Calculated properties

According to r²SCAN, an In atom (bonded to 5 O; 3.76 Å from the defect) at an O vacancy holding two H (charge +2; as one H on metal and a hydroxyl; the missing O was bonded to 4 In; nearest metals In at 2.1 Å, In at 2.3 Å, In at 2.6 Å, In at 2.6 Å and In at 3.3 Å) in amorphous In-Ga-Zn oxide (In:Ga:Zn = 4:2:3) (remark: such values missed their lab check, which had only other elements; a learned potential made the glass) has a ¹¹⁵In NMR quadrupolar coupling parameter C_Q of -258 MHz and an EFG asymmetry parameter η of 0.65. According to r²SCAN, an In atom (bonded to 5 O; 3.97 Å from the defect) at an O vacancy holding one H (charge -1; as H on metal; the missing O was bonded to 2 In and 2 Zn; nearest metals Zn at 2.1 Å, In at 2.2 Å, In at 2.3 Å, Zn at 2.3 Å and Ga at 3.4 Å) in amorphous InGaZnO4 with a low mass density of 5.24 g cm⁻³ (remark: such values missed their lab check, which had only other elements; a learned potential made the glass; it may ionize in a larger cell; metals trap two of the electrons, and in HSE06 such forms are almost never as stable as charge +1) has a ¹¹⁵In NMR quadrupolar coupling parameter C_Q of -265 MHz and an EFG asymmetry parameter η of 0.66. At the r²SCAN level, an In atom (bonded to 5 O; 2.14 Å from the defect) at an O vacancy (charge +2; the missing O was bonded to 3 In; nearest metals In at 1.9 Å, In at 2.1 Å, In at 2.6 Å, Zn at 2.9 Å and Zn at 3.3 Å) in a-In-Zn-O (cation ratio In:Zn = 1:1) (remark: such values missed their lab check, which had only other elements; a learned potential made the glass) shows a ¹¹⁵In NMR quadrupolar coupling parameter C_Q of -164 MHz and an EFG asymmetry parameter η of 0.88. At the r²SCAN level, an In atom (bonded to 6 O; to 5 O without the defect; 3.95 Å from the defect) at interstitial H (charge -1; as a hydroxyl; nearest metals Zn at 2.6 Å, Ga at 2.6 Å, In at 2.8 Å, Ga at 2.9 Å and Zn at 3.3 Å) in amorphous oxide with a metal composition of In:Ga:Zn = 3:2:1 (remark: such values missed their lab check, which had only other elements; a learned potential made the glass; metals trap two of the electrons, and in HSE06 such forms are almost never as stable as charge +1; includes a lasting rearrangement of the glass) shows a ¹¹⁵In NMR quadrupolar coupling parameter C_Q of 225 MHz and an EFG asymmetry parameter η of 0.57. According to LAK on r2SCAN geometries, an In atom (bonded to 6 O at 2.06 to 2.34 Å) in amorphous oxide with a metal composition of In:Ga:Zn = 4:1:1 (pristine, quenched model 3) (remark: such values missed their lab check, which had only other elements; a learned potential made the glass) has a ¹¹⁵In NMR quadrupolar coupling parameter C_Q of 269 MHz. According to r2SCAN with semicore states, an In atom (bonded to 5 O at 2.05 to 2.48 Å) in amorphous oxide with a metal composition of In:Ga:Zn = 1:2:1 (pristine, quenched model 1) (remark: such values missed their lab check, which had only other elements; a learned potential made the glass) has a ¹¹⁵In NMR quadrupolar coupling parameter C_Q of 209 MHz. At the HSE06 on r2SCAN geometries level, an In atom (bonded to 5 O; 3.95 Å from the defect) at an O vacancy (charge 0; the missing O was bonded to 3 In; nearest metals In at 1.7 Å, In at 2.0 Å, In at 2.1 Å, In at 3.7 Å and In at 3.7 Å) in a-In-Ga-O (cation ratio In:Ga = 3:1) (remark: such values missed their lab check, which had only other elements; a learned potential made the glass; the structure isn't a minimum in HSE06; it may ionize in a larger cell) shows a ¹¹⁵In NMR quadrupolar coupling parameter C_Q of 191 MHz. At the r²SCAN level, an In atom (bonded to 5 O; 3.84 Å from the defect) at interstitial H (charge +1; as a hydroxyl; nearest metals In at 2.4 Å, In at 2.8 Å, Zn at 2.8 Å, In at 2.8 Å and In at 2.9 Å) in amorphous oxide with a metal composition of In:Ga:Zn = 3:1:1 (remark: such values missed their lab check, which had only other elements; a learned potential made the glass) shows a ¹¹⁵In NMR quadrupolar coupling parameter C_Q of 168 MHz and an EFG asymmetry parameter η of 0.32. At the HSE06 on r2SCAN geometries level, an In atom (bonded to 6 O; 3.40 Å from the defect) at an O vacancy holding two H (charge 0; as two H on metals; the missing O was bonded to 4 In; nearest metals In at 1.8 Å, In at 2.4 Å, In at 2.5 Å, In at 3.1 Å and In at 3.7 Å) in amorphous In2O3 (remark: such values missed their lab check, which had only other elements; a learned potential made the glass; the sign means little, as η is near 1) shows a ¹¹⁵In NMR quadrupolar coupling parameter C_Q of 94 MHz. At the LAK on r2SCAN geometries level, an In atom (bonded to 6 O; to 5 O without the defect; 2.67 Å from the defect) at interstitial H (charge -1; as a hydroxyl; nearest metals Zn at 2.5 Å, In at 2.5 Å, Zn at 2.6 Å, Zn at 2.6 Å and In at 2.7 Å) in amorphous oxide with a metal composition of In:Ga:Zn = 1:1:4 (remark: such values missed their lab check, which had only other elements; a learned potential made the glass; it may ionize in a larger cell; metals trap two of the electrons, and in HSE06 such forms are almost never as stable as charge +1; includes a lasting rearrangement of the glass) shows a ¹¹⁵In NMR quadrupolar coupling parameter C_Q of 86 MHz. According to LAK on r2SCAN geometries, an In atom (bonded to 5 O and 1 H; to 6 O without the defect; 1.85 Å from the defect) at an O vacancy holding two H (charge 0; as two H on metals; the missing O was bonded to 1 In and 3 Zn; nearest metals Zn at 1.9 Å, Zn at 1.9 Å, In at 2.1 Å, Zn at 2.2 Å and In at 3.6 Å) in amorphous oxide with a metal composition of In:Ga:Zn = 5:1:6 (remark: such values missed their lab check, which had only other elements; a learned potential made the glass) has a ¹¹⁵In NMR quadrupolar coupling parameter C_Q of 107 MHz. According to r2SCAN with semicore states, an In atom (bonded to 5 O at 2.13 to 2.22 Å) in a-In-Zn-O (cation ratio In:Zn = 1:3) (pristine, quenched model 1) (remark: such values missed their lab check, which had only other elements; a learned potential made the glass) has a ¹¹⁵In NMR quadrupolar coupling parameter C_Q of 244 MHz.